Computed values

formula; case; functional; remark; base-10 logarithm of the uptake rate on W(110) relative to Si3N4 at 150 °C; base-10 logarithm of the uptake rate on W(110) relative to Si3N4 at 250 °C; base-10 logarithm of the uptake rate on W(110) relative to Si3N4 at 350 °C
bare W(110) surface versus an amorphous Si3N4 surface with 4.3 NH2 per nm² and 4.3 NH per nm²; "initial uptake of tetrakis(dimethylamido)hafnium after the inhibitor 1,3-diisopropylimidazol-2-ylidene (100 Pa; a full layer wherever it stays), gas-phase precursor at a pressure of 10 Pa"; transition-state theory on rev-vdW-DF2//r²SCAN+rVV10 (no better than guessing on published processes); "this method missed its lab check on sticking probabilities; first steps on ideal surfaces, not a film's selectivity; one patch of a glass that a learned potential made; the slab has a lower form; this approach missed its lab check on selectivity; uptake on W(110) may be too high"; -2.9; -2.4; -2.0